Simulation summary

Sr8Mn2FeN8 (strontium manganese iron nitride) (space group C2/m) | DFT-r2SCAN (remark: the magnetic order is undecided) | maximum local moment m_max: 2.49 μ_B | μ_0M_s: 0.10 T | modulus of the electron spin polarization P(EF): 1 % | energy gain of the FM state over the most stable alternative spin configuration: -2 meV per magnetic atom